{"compound": "Cu10In5B5Se19Br", "space_group": "#1", "method": "optPBE-vdW", "remark": "doubtful: the moment doesn't fit the electron count, so bands are partly filled on this k-mesh", "largest single-site spin moment (m_max) [μB]": 0.187}
{"compound": "KTlInF7", "space_group": "Amm2", "method": "DFT-LDA", "remark": "doubtful: it includes the strain energy of another functional's geometry", "alloy formation enthalpy from the Cmmm parent compounds KTl2F7 and KIn2F7 [meV atom⁻¹]": 4.402}
{"compound": "PtTe", "space_group": "#166", "system": "Cr at the Pt position (Cr_Pt), substituted fraction x = 1/14", "method": "rVV10", "electronic DOS in a window of about ±0.4 eV centered on the Fermi energy [states/eV per atom]": 0.549, "spin polarisation in the vicinity of the Fermi level [%]": 3.64, "total spin magnetic moment of the cell [μB]": 2.597, "largest single-site spin moment (m_max) [μB]": 2.755}
{"compound": "TiCuAl", "space_group": "#187", "system": "neutral Cu-on-Al antisite defect (Cu_Al), 36-atom cell, chemical potentials of the pure elements", "method": "DFT (PBEsol)", "defect formation energy [eV]": 0.95}
{"compound": "Zr4CN3", "space_group": "#2", "system": "P at the C position (P_C), substituted fraction x = 1/4", "method": "DFT (PBEsol)", "electronic DOS in a window of about ±0.4 eV centered on the Fermi energy [states/eV per atom]": 0.303}
{"compound": "LuPd2Si2", "space_group": "I4/mmm", "system": "Pt substituting for Pd, 1 in 10", "method": "r²SCAN+SOC", "electronic DOS in a window of about ±0.4 eV centered on the Fermi energy [states/eV per atom]": 0.451}
{"compound": "RuCuAl2", "space_group": "#225", "system": "(110) surface, film thickness 8.4 Å", "method": "vdW-DF-C09", "electron work function [eV]": 4.65}
{"compound": "SiCl2 (silicon dichloride)", "space_group": "#62", "system": "Bi at the Si position (Bi_Si), substituted fraction x = 1/8", "method": "rVV10", "remark": "doubtful", "total spin magnetic moment of the cell [μB]": 0.189, "largest single-site spin moment (m_max) [μB]": 0.012}
{"compound": "Pt4Au", "space_group": "#87", "method": "r2SCAN meta-GGA", "cell length a [Å]": 6.345, "unit cell dimension c [Å]": 3.902, "theoretical density [g/cm^3]": 20.67, "average nearest-neighbor distance [Å]": 2.785, "min. internuclear distance [Å]": 2.780}
{"compound": "1T-Li2NiO2", "system": "(0001) surface, film thickness 4.9 Å", "method": "PBEsol+DMFT", "largest long-lived d-shell local moment in the paramagnetic state [μB]": 1.890, "maximum equal-time d-shell moment [μB]": 1.918}
{"compound": "ZrRh3Ge2", "space_group": "#194", "system": "Ga at the Ge position (Ga_Ge), substituted fraction x = 1/12", "method": "r2SCAN meta-GGA", "electronic DOS in a window of about ±0.4 eV centered on the Fermi energy [states/eV per atom]": 0.322}
{"compound": "MoMn2B4", "space_group": "#71", "system": "(100) surface, film thickness 6.0 Å", "method": "HISS", "remark": "doubtful: it includes the strain energy of another functional's geometry", "E_surf [J m⁻²]": 2.89}
{"compound": "Mg2VO4", "space_group": "#227", "system": "Pd at the Mg position (Pd_Mg), substituted fraction x = 1/16", "method": "r²SCAN+rVV10", "remark": "doubtful: the run may have ended in a false, metastable or unconverged electronic or spin state", "electronic DOS in a window of about ±0.4 eV centered on the Fermi energy [states/eV per atom]": 0.242}
{"compound": "ScTl2SbTe4", "space_group": "#10", "system": "Hg at the Tl position (Hg_Tl) (site 1 of 2), substituted fraction x = 1/8", "method": "r2SCAN meta-GGA", "cell length a [Å]": 7.604, "cell length b [Å]": 4.338, "unit cell dimension c [Å]": 8.331, "avg. dopant–NN distance (6 neighbors) [Å]": 3.351, "relative change in volume per atom [%]": -1.272}
{"compound": "Ca4GaP", "space_group": "#123", "method": "HSE06 hybrid DFT", "electronic DOS in a window of about ±0.4 eV centered on the Fermi energy [states/eV per atom]": 0.290}
{"compound": "CaMgSb2", "space_group": "#59", "system": "(100) surface, film thickness 6.5 Å", "method": "r2SCAN meta-GGA", "average nearest-neighbor distance [Å]": 2.969, "slab thickness d between the centres of the outermost atoms [Å]": 4.727, "min. internuclear distance [Å]": 2.700}
{"compound": "Ir3Pt", "space_group": "#123", "system": "(110) surface, film thickness 3.8 Å", "method": "DFT (PBEsol)", "electronic DOS in a window of about ±0.2 eV centered on the Fermi energy [states/eV per atom]": 1.823}
{"compound": "Ir2Al8Ge", "space_group": "#12", "system": "(010) surface, film thickness 14.2 Å", "method": "DFT (PBEsol)", "E_surf [J m⁻²]": 1.45}
{"compound": "La2Ti2O7 (lanthanum dititanate)", "space_group": "#12", "method": "vdW-DF-cx", "remark": "doubtful: it includes the strain energy of another functional's geometry", "enthalpy of formation [eV/atom]": -3.49}
{"compound": "CuCo3Ni2S8", "space_group": "R3m", "method": "SG4", "electronic DOS in a window of about ±0.4 eV centered on the Fermi energy [states/eV per atom]": 0.479}
{"compound": "NiCdF6", "space_group": "#148", "method": "r²SCANh", "theoretical width of the largest electronic gap close to EF [eV]": 3.211, "theoretical energy of the lowest unoccupied state relative to the highest occupied state [eV]": 3.211}
{"compound": "RbCaSb", "system": "slab model of the (100) surface, around 11 angstroms thick, outermost calcium swapped out for strontium", "method": "DFT (PBEsol)", "average nearest-neighbor distance [Å]": 3.255, "out-of-plane distance between the outermost atoms [Å]": 8.373, "nearest-neighbour separation between a substitutional atom and the host film [Å]": 3.101}
{"compound": "Sc2AgGa", "space_group": "#225", "system": "neutral Ga-on-Ag antisite defect (Ga_Ag), 32-atom cell, chemical potentials of the pure elements", "method": "DFT-LDA", "remark": "doubtful: it includes the strain energy of another functional's geometry", "defect formation energy [eV]": -0.46}
{"compound": "Cs2GeBr4ClI", "space_group": "I4mm", "method": "AM05", "electron effective mass m* [mₑ]": 0.38}